{"compound": "t-hafnium oxide (101) surface", "system": "terminated by O over O and 2 Hf, from the bulk band edges", "method": "HSE", "valence band maximum below the vacuum level [eV]": 8.23}
{"compound": "rubidium hypophosphite (210) surface", "space_group": "Pnma", "system": "terminated by H over O, from the bulk band edges", "method": "HSE", "valence band maximum below the vacuum level [eV]": 7.08}
{"compound": "rock-salt strontium selenide (100) surface", "system": "terminated by SrSe over SrSe, from the bulk band edges", "method": "r2SCAN+rVV10", "valence band maximum below the vacuum level [eV]": 4.82}
{"compound": "C₁₄H₁₄Cl₂N₄Pb (001) surface", "space_group": "P2/c", "system": "terminated by H over C, NH, C (out of CCl), 2 H, CH, C, H, C, H, CN, C, C, CN, H, C, H, C, CH, 2 H, CCl, NH, C, H, Pb, H, C, NH, CCl and 2 H, from the bulk band edges", "method": "r2SCAN+rVV10", "valence band maximum below the vacuum level [eV]": 5.93}